Relaxed structures from a DFT study of the aqueous equilibrium [WO3(OH)]⁻ + C2H4O3 ⇌ [WO2(C2H2O3)(OH)(H2O)]⁻; ligand, in any protonation state: glycolate

They can include metastable forms and fragments. Learned potentials proposed many of the starting structures.

A dissolved species (2 C, 3 H, 6 O and 1 W atoms, charge -1, singlet), relaxed in B3LYP-D4 in a continuum of water:
12
pbc="F F F"
W 0.935 -1.095 -0.001
O -0.681 -0.673 0.996
C -1.371 0.546 0.894
C -0.794 1.338 -0.27
O -1.239 2.423 -0.633
O 0.223 0.739 -0.825
H -2.448 0.375 0.726
H -1.257 1.144 1.816
O 1.84 -1.047 -1.711
O 2.194 -0.745 1.147
O 0.682 -2.822 0.009
H 1.915 -0.185 -2.149

A dissolved species (2 C, 5 H, 7 O and 1 W atoms, charge -1, singlet), relaxed in B3LYP-D4 in a continuum of water:
15
pbc="F F F"
W 0.769 0.902 -0.672
O -0.509 -0.639 -0.827
C -1.634 -0.755 -0.008
C -1.786 0.518 0.814
O -2.736 0.725 1.568
O -0.803 1.357 0.642
H -2.554 -0.902 -0.603
H -1.554 -1.607 0.694
O 2.128 -0.164 -1.531
O 1.794 1.941 0.306
O 0.237 1.919 -1.979
O 1.308 -0.593 1.24
H 1.852 -0.739 -2.263
H 1.297 -1.537 1.014
H 2.191 -0.426 1.605

A dissolved species (2 C, 5 H, 7 O and 1 W atoms, charge -1, singlet), relaxed in B3LYP-D4 in a continuum of water:
15
pbc="F F F"
W -0.777 0.541 -1.337
O 0.113 -1.238 0.001
C 0.76 -0.866 1.22
C 0.9 0.65 1.297
O 1.532 1.15 2.233
O 0.329 1.327 0.363
H 1.762 -1.32 1.271
H 0.173 -1.204 2.087
O 1.033 0.367 -2.057
O -1.575 -0.709 -2.261
O -2.165 0.518 0.05
O -1.135 2.042 -2.141
H 1.574 -0.366 -1.726
H -1.992 1.052 0.84
H -0.531 -1.947 0.158

A dissolved species (2 C, 3 H, 6 O and 1 W atoms, charge -1, singlet), relaxed in B3LYP-D4 in a continuum of water:
12
pbc="F F F"
W -0.169 -1.336 -0.382
O 0.86 0.352 -0.317
C 0.426 1.482 0.395
C -0.895 1.159 1.076
O -1.513 1.963 1.769
O -1.292 -0.06 0.841
H 0.277 2.345 -0.278
H 1.16 1.775 1.166
O 1.3 -2.025 -1.412
O -1.511 -1.523 -1.479
O -0.204 -2.574 0.845
H 1.561 -1.558 -2.223

A dissolved species (2 C, 3 H, 6 O and 1 W atoms, charge -1, singlet), relaxed in B3LYP-D4 in a continuum of water:
12
pbc="F F F"
W -0.056 1.167 0.638
O 0.66 -0.613 0.97
C 0.403 -1.728 0.154
C -0.31 -1.26 -1.106
O -0.564 0.017 -1.091
O -0.613 -2.018 -2.025
H -0.245 -2.456 0.675
H 1.342 -2.237 -0.121
O -0.248 2.499 -0.761
O -1.52 1.249 1.573
O 1.171 1.979 1.573
H -0.021 3.4 -0.479

A dissolved species (2 C, 5 H, 7 O and 1 W atoms, charge -1, singlet), relaxed in B3LYP-D4 in a continuum of water:
15
pbc="F F F"
W 0.732 0.978 0.173
O -0.936 0.885 -0.772
C -1.701 -0.286 -0.926
C -1.143 -1.399 -0.038
O -0.067 -1.074 0.588
O -1.707 -2.498 0.032
H -1.678 -0.626 -1.977
H -2.752 -0.088 -0.656
O -0.108 1.309 1.902
O 1.105 2.644 -0.11
O 1.481 0.138 -1.448
O 2.329 0.353 1.054
H -0.418 0.533 2.394
H 2.353 -0.274 -1.362
H 2.509 -0.595 1.146

A dissolved species (2 C, 5 H, 7 O and 1 W atoms, charge -1, singlet), relaxed in B3LYP-D4 in a continuum of water:
15
pbc="F F F"
W 1.503 0.463 -0.163
O -0.232 -1.146 0.202
C -1.567 -0.637 0.237
C -1.539 0.884 0.329
O -0.388 1.447 0.212
O -2.598 1.496 0.503
H -2.105 -1.039 1.109
H -2.112 -0.917 -0.677
O 1.492 0.312 1.788
O 2.537 -0.892 -0.541
O 0.655 0.506 -1.945
O 2.523 1.871 -0.24
H -0.172 -1.9 -0.408
H 0.918 -0.366 2.177
H 1.086 -0.082 -2.584

A dissolved species (2 C, 7 H, 8 O and 1 W atoms, charge -1, singlet), relaxed in B3LYP-D4 in a continuum of water:
18
pbc="F F F"
W 1.038 -1.302 -1.193
O -2.756 0.916 0.691
C -1.722 1.882 0.661
C -0.417 1.329 0.107
O -0.465 0.119 -0.305
O 0.592 2.061 0.077
H -1.526 2.264 1.677
H -2.009 2.744 0.032
O 0.356 -1.092 -2.785
O 2.172 0.25 -1.069
O -0.278 -2.495 -0.382
O 2.279 -2.506 -1.42
O 1.652 -1.273 1.147
H -2.401 0.121 0.253
H 1.748 1.053 -0.668
H -1.075 -2.062 -0.039
H 1.859 -0.388 1.489
H 0.954 -1.62 1.727

A dissolved species with 12 outer waters (2 C, 27 H, 18 O and 1 W atoms, charge -1, singlet), relaxed in B3LYP-D4 in a continuum of water:
48
pbc="F F F"
W -0.772 -0.842 1.462
O -1.852 0.191 2.708
C -2.768 1.184 2.322
C -2.663 1.399 0.819
O -3.309 2.275 0.219
O -1.843 0.599 0.241
H -3.803 0.882 2.564
H -2.561 2.136 2.842
O 0.266 -0.946 -0.164
O 0.389 -1.47 2.618
O -1.856 -2.184 1.186
H 0.115 -0.285 -0.897
O 3.172 -1.476 2.529
H 2.207 -1.623 2.635
H 3.267 -1.334 1.557
O 3.043 -0.894 -0.172
H 3.294 -1.595 -0.818
H 2.061 -0.954 -0.131
O -2.043 2.488 -2.285
H -2.529 2.46 -1.428
H -1.839 3.425 -2.429
O 2.248 1.804 -0.644
H 1.651 1.726 0.13
H 2.738 0.956 -0.618
O 0.317 -1.21 -4.024
H -0.529 -1.24 -4.495
H 0.254 -0.421 -3.433
O 2.675 1.101 3.253
H 3.366 1.7 2.933
H 2.998 0.188 3.037
O 3.394 -3.005 -1.951
H 3.69 -2.747 -2.837
H 2.411 -3.096 -2.026
O -5.161 3.815 1.592
H -4.723 4.66 1.774
H -4.483 3.281 1.118
O 0.628 -3.026 -1.969
H 0.469 -2.47 -2.771
H 0.529 -2.379 -1.233
O 0.575 1.205 1.604
H 1.336 1.166 2.254
H 0.063 1.988 1.863
O 0.161 0.822 -2.186
H -0.603 1.449 -2.198
H 0.923 1.311 -1.796
O -1.911 -3.94 -1.042
H -1.05 -3.72 -1.458
H -1.941 -3.354 -0.258

A dissolved species with 12 outer waters (2 C, 27 H, 18 O and 1 W atoms, charge -1, singlet), relaxed in B3LYP-D4 in a continuum of water:
48
pbc="F F F"
W -0.216 0.834 0.293
O -1.291 1.579 1.737
C -2.072 2.738 1.629
C -1.957 3.285 0.213
O -2.539 4.316 -0.147
O -1.204 2.571 -0.553
H -3.133 2.524 1.847
H -1.729 3.511 2.338
O 0.067 0.429 -1.555
O 1.31 1.625 0.616
O -0.04 -0.766 1.031
H 0.79 0.897 -2.083
O 0.778 -2.174 -2.19
H 0.446 -1.267 -1.996
H 1.296 -2.395 -1.377
O 3.544 2.329 -0.852
H 2.819 2.068 -0.24
H 4.29 1.76 -0.611
O 1.447 -5.006 1.312
H 0.461 -4.995 1.359
H 1.659 -5.703 0.674
O 1.131 4.342 1.437
H 1.992 4.732 1.228
H 1.208 3.413 1.139
O 2.019 1.441 -2.99
H 2.668 1.747 -2.313
H 2.37 0.582 -3.328
O 2.714 -1.104 -3.858
H 3.584 -1.403 -3.554
H 2.064 -1.582 -3.285
O -1.487 -2.667 -0.396
H -0.911 -2.765 -1.18
H -0.926 -2.132 0.21
O -1.272 -4.661 1.466
H -1.955 -5.347 1.475
H -1.473 -4.074 0.696
O -2.352 -0.012 -0.346
H -2.698 0.401 -1.153
H -2.278 -0.974 -0.543
O -4.047 5.722 1.702
H -4.648 6.272 1.179
H -3.519 5.223 1.035
O 2.051 -2.512 0.243
H 1.847 -3.395 0.633
H 1.398 -1.9 0.641
O -0.738 -2.439 3.204
H -0.492 -1.812 2.493
H -0.977 -3.255 2.72

A dissolved species with 12 outer waters (2 C, 29 H, 19 O and 1 W atoms, charge -1, singlet), relaxed in B3LYP-D4 in a continuum of water:
51
pbc="F F F"
W 1.357 0.776 -0.324
O -0.133 -0.516 -0.965
C -1.387 -0.531 -0.337
C -1.347 0.337 0.904
O -2.302 0.411 1.69
O -0.24 0.984 1.066
H -2.178 -0.135 -1.002
H -1.685 -1.552 -0.039
O 2.629 -0.07 -1.446
O 2.355 1.576 0.88
O 0.864 2.093 -1.36
O 1.739 -1.07 0.978
H 3.426 -0.515 -1.021
H 1.429 -1.948 0.67
H 1.914 -1.078 1.954
O -4.724 2.341 -0.566
H -4.793 1.46 -0.137
H -4.261 2.173 -1.417
O -4.838 -0.138 0.797
H -3.914 -0.062 1.132
H -4.826 -0.9 0.198
O 0.809 -3.081 -0.641
H 0.054 -3.633 -0.39
H 0.414 -2.228 -0.939
O 2.302 -0.852 3.594
H 1.684 -0.094 3.787
H 2.054 -1.567 4.198
O 4.467 0.278 2.111
H 3.775 0.846 1.702
H 3.947 -0.246 2.752
O -3.528 1.926 -3.054
H -3.815 1.066 -3.396
H -2.546 1.937 -3.194
O -0.843 1.905 -3.569
H -0.272 2.053 -2.783
H -0.73 0.946 -3.751
O 2.336 -0.488 -4.202
H 1.377 -0.688 -4.177
H 2.539 -0.317 -3.258
O 0.668 1.287 3.752
H -0.213 1.15 4.169
H 0.448 1.301 2.798
O -0.388 -0.837 -3.639
H -1.05 -1.517 -3.834
H -0.306 -0.806 -2.65
O -2.017 0.946 4.403
H -2.164 0.772 3.445
H -2.259 0.119 4.847
O 4.772 -1.089 -0.263
H 4.686 -2.043 -0.112
H 4.716 -0.679 0.639

A dissolved species with 12 outer waters (2 C, 29 H, 19 O and 1 W atoms, charge -1, singlet), relaxed in B3LYP-D4 in a continuum of water:
51
pbc="F F F"
W -0.836 0.639 -0.359
O -1.587 -1.222 -0.157
C -2.291 -1.616 0.986
C -2.597 -0.384 1.821
O -3.234 -0.432 2.88
O -2.114 0.709 1.328
H -3.24 -2.115 0.722
H -1.706 -2.319 1.608
O 0.505 0.053 -1.564
O -0.128 2.123 0.293
O -2.019 1.23 -1.514
O 0.54 -0.328 1.237
H 0.252 -0.256 -2.498
H 0.844 -1.263 1.07
H 1.352 0.215 1.373
O 2.118 2.638 3.76
H 1.171 2.841 3.531
H 2.528 3.498 3.934
O -2.557 3.936 -1.869
H -2.833 4.03 -2.792
H -2.372 2.976 -1.765
O 1.425 -3.035 -3.137
H 2.119 -2.578 -2.613
H 1.876 -3.734 -3.633
O 4.548 0.312 -0.058
H 5.004 0.94 -0.639
H 3.865 0.847 0.414
O -0.414 3.085 2.912
H -1.115 2.579 3.384
H -0.377 2.716 2.001
O 2.803 -1.413 -1.324
H 2.019 -0.816 -1.364
H 3.521 -0.849 -0.949
O 1.492 -2.793 0.684
H 0.779 -3.199 0.138
H 2.097 -2.408 0.005
O -2.803 -0.784 -3.326
H -2.653 -0.046 -2.694
H -3.357 -0.409 -4.026
O -2.414 1.784 4.371
H -2.059 1.421 5.197
H -2.756 1.001 3.878
O -0.105 -0.854 -3.922
H -1.078 -0.981 -3.818
H 0.318 -1.733 -3.809
O -0.505 -3.539 -1.132
H -0.908 -2.664 -0.924
H 0.096 -3.383 -1.891
O 2.509 1.58 1.273
H 2.501 1.982 2.178
H 1.773 2.019 0.801
